crystal & space group & case & functional & mean atomic volume [Å³/atom] \\
\hline
hexagonal AgVS$_2$ & P6$_3$/mmc & - & MACE-MPA-0 (machine-learned potential) & 17.4 \\
orthorhombic BaIrBi$_2$ & Cmcm & - & PET-OMat-S (machine-learned potential) & 30.8 \\
rhombohedral Zn$_2$SeTe & R3m & R3m ordering, 38% unlike pairs & DFT-HSE06 & 26.0 \\
rhombohedral SrCaO$_2$ & R-3m & (0001) biaxial strain, ε = -1% & DFT-HSE06 & 15.3 \\